Simulation summary

monoclinic LaSc2Rh9 (space group C2/m), (100) facet, 4.2 Å film | DFT (r2SCAN) | work function: 4.41 eV